{"compound": "rutile SnO2", "space_group": "P42/mnm", "system": "Cr on Sn's site, charge +1, spin 1/2, about D2h symmetry, nucleus: Sn with 6 O at 2.05 to 2.15 Å, 3.69 Å from the atom with the most spin, mean of 4 alike", "method": "HSE", "remark": "the ground state is unsure; the isotropic part lacks core polarization", "principal ¹¹⁹Sn hyperfine coupling constant of smallest magnitude [MHz]": -52.0, "intermediate-magnitude principal value of the ¹¹⁹Sn hyperfine tensor [MHz]": -52.3, "largest-magnitude principal value of the ¹¹⁹Sn hyperfine tensor [MHz]": -57.4}
{"compound": "monoclinic hafnia", "space_group": "P2₁/c", "system": "Sn_Hf-W_Hf complex, charge +1, spin 1/2, about C1 symmetry, nucleus: Sn with 6 O at 2.02 to 2.17 Å, part of the defect, 3.65 Å from the atom with the most spin", "method": "HSE", "remark": "the isotropic part lacks core polarization", "principal ¹¹⁹Sn hyperfine coupling constant of smallest magnitude [MHz]": -78.5, "intermediate-magnitude principal value of the ¹¹⁹Sn hyperfine tensor [MHz]": -78.9, "largest-magnitude principal value of the ¹¹⁹Sn hyperfine tensor [MHz]": -85.8}